| Crystal | Symmetry | Case | Theory | Remark | Surface energy σ [J/m²] |
|---|---|---|---|---|---|
| KTlCu2Cl4 | #23 | (010) facet, 11.0 Å slab | r2SCAN | - | 0.2 |
| ScVO4 | #13 | (010) facet, 10.4 Å slab | MS1 | doubtful: it includes the strain energy of another functional's geometry | 0.3 |
| MnFe4Ni | Amm2 | (010) surface, 7.1 Å film | PBEsol | - | 2.7 |
| BaPdGeSi2 | #107 | (100) facet, 8.8 Å slab | LDA | doubtful: it includes the strain energy of another functional's geometry | 1.0 |
| Li4UO5 | #87 | (110) facet, 4.7 Å slab | PBEsol | - | 0.6 |
| AlB2-type MoB2 | - | (11-20) facet, 7.5 Å slab | r²SCAN+rVV10 | doubtful: it includes the strain energy of another functional's geometry | 2.6 |
| YAlO3 | #26 | (010) facet, 11.3 Å slab | SevenNet-l3i5 (machine-learned potential) | - | 1.2 |
| V3W3Cr2 | #71 | (010) facet, 4.3 Å slab | r2SCAN | - | 3.3 |
| CdZn2Se3 | #157 | (10-10) facet, 18.4 Å slab | HSE06 | - | 0.3 |
| Ag2CuSn | Pmmn | (100) surface, 9.2 Å film | PBEsol | - | 0.8 |
| Ba2Ga3Si | P-6m2 | (11-20) surface, 8.6 Å film | HSE06 | doubtful: it includes the strain energy of another functional's geometry | 0.8 |
| Sr2CaZn9 | #12 | (100) facet, 13.5 Å slab | HSE06 | doubtful: it includes the strain energy of another functional's geometry | 0.6 |
| Zr4Al | #87 | (001) facet, 6.4 Å slab | r2SCAN | - | 1.6 |
| In3NSb2 | I-4m2 | (100) surface, 6.3 Å film | PBEsol | - | 0.4 |
| Ta2Co3Cu3 | #8 | (010) facet, 7.2 Å slab | LDA | doubtful: it includes the strain energy of another functional's geometry | 3.2 |
| MoB | #141 | (100) facet, 6.2 Å slab | PBEsol | - | 4.0 |